## gas-phase oxidative addition of Si2H6 to Co(CH2CHCH2)(CO)2 to form Co(CH2CHCH2)(SiH3)2(CO)2
ωB97X-D3(BJ) results
remark: the bond is only partly broken in the product
Hirshfeld charge of the cobalt atom in the product: -0.07 e

## gaseous SiF3(O2CH)⁻, doublet, anion of: trifluoro(formato)silane
ωB97X-D3(BJ) results
highest Hirshfeld atomic spin density on any F atom: 0.01
Hirshfeld spin population on the formato ligand: 0.95

## bare NiAl(110), Cl atom (bonded to Al and 2 Ni of the surface) of reacted GeCl4 (split into Cl3Ge (on Al and Ni) and Cl (on Al and Ni)), coverage 1.08 per nm²
PBEsol ΔSCF on r2SCAN+rVV10 geometries results
remark: not checked against measurements; other products may be lower
ΔBE(Cl 2p3/2) vs. Cl bonded to Ge in GeCl4(g) (adsorbate-free surface work function Φ added): -2.74 eV

## loss of F⁻ from TeF3 on gas-phase electron attachment to leave neutral TeF2
PBE0-D3(BJ)//ωB97X-D3(BJ) results
remark: not checked against measurements
thermodynamic threshold (T = 0 K): 0.04 eV

## In2O3 in the amorphous phase, O atom (neighbours In at 2.15 Å (which has 5 O), In at 2.15 Å (5 O), In at 2.18 Å (5 O), In at 2.41 Å (5 O)), pristine structure from quench run 2
HSE06 ΔSCF on r2SCAN geometries results
remark: not checked against measurements; a learned potential made the glass
XPS chemical shift ΔEb of the O 1s level relative to its mean in the defect-free film: 0.06 eV

## 4H-SiC (space group P63mc), interstitial Fe, 4H polytype, charge -1, spin 1/2, about C1 symmetry, nucleus: Si with 4 C at 1.88 to 2.00 Å and 1 Fe at 2.22 Å, 2.22 Å from the atom with the most spin
r2SCAN on HSE06 geometries results
remark: the isotropic part lacks core polarization
²⁹Si isotropic hf coupling (Axx + Ayy + Azz)/3: 4.61 MHz
axial spin-dipolar term b of the ²⁹Si A-tensor (A∥ = a_iso + 2b): -4.07 MHz

## beryllium-doped HfO2 in the polar Pca2_1 phase, Be on 3.12% of cation sites with compensating V_O on 1.56% of O sites, zero external stress, random alloy modelled by one Hf31BeO63 SQS
HSE06 on r2SCAN+rVV10 geometries results
remark: not checked against measurements
calculated E_gap (counting any defect levels): 5.40 eV

## wurtzite zinc(II) oxide (space group P6_3mc, hexagonal), interstitial gold atom
HSE06 + a hydrogenic model with r2SCAN's band mass results
remark: a lower state may be missing; spin-orbit coupling matters here, and is left out; less sure for a partly filled d or f shell; the host's gap may be too narrow; this method missed its lab check
(1+/0) defect level above the top of the valence band: 2.51 eV
(1+/0) defect level below the bottom of the conduction band: 0.03 eV

## copper adatom on the aluminum-terminated (11-1) face of CuAl in the C2/m structure, β = 125° unit cell, top atoms displaced to the lowest-energy structure found in the original surface cell
r²SCAN results
remark: this method missed its lab check on pure metals' adatoms; another, rearranged cut of this plane is lower; this form of the face wouldn't be stable in equilibrium
Em∥, migration barrier in the [1-10] direction: 1.01 eV
activation energy for diffusion along [1-10] (formation + migration), stoichiometric crystal at 300 °C: 1.41 eV
migration energy Em for motion across [1-10]: 1.10 eV
activation energy Q for diffusion transverse to [1-10], formation plus migration, at exact stoichiometry and 300 °C: 1.50 eV

## bare RuAl(110) surface, O atom (bonded to Mo, and to Al and 2 Ru of the surface) of intact adsorbed MoOCl4, adsorbed at a surface density of 1.00 × 10¹⁴ per cm²
r2SCAN+rVV10 results
remark: at best metastable, as a reacted form is lower
O-Mo bond distance: 1.90 Å
adsorbate–substrate bond distance d(O–Al): 1.89 Å
length of the shortest bond from oxygen to surface ruthenium: 2.06 Å
longest O–Ru(surf) bond length: 2.41 Å
height above the topmost non-hydrogen atom of the adsorbate-free surface: 1.3 Å

## tetragonal hafnia, potassium at the hafnium position
DD-RSH-CAM results
remark: this charge state isn't settled
shortest K–O separation, defect charge +1: 2.35 Å
magnitude of the K displacement from its lattice site for defect charge +1: 0.12 Å
shortest K–O separation, defect charge 0: 2.32 Å
magnitude of the K displacement from its lattice site for defect charge 0: 0.18 Å
shortest K–O separation, defect charge -3: 2.45 Å
magnitude of the K displacement from its lattice site for defect charge -3: 0.00 Å

## RuOF(ads) → RuF(ads) + O(ads) on the Ru(0001) surface
RPBE//rev-vdW-DF2 results
activation energy (Ea) relative to the adsorbed reactant state: 0.32 eV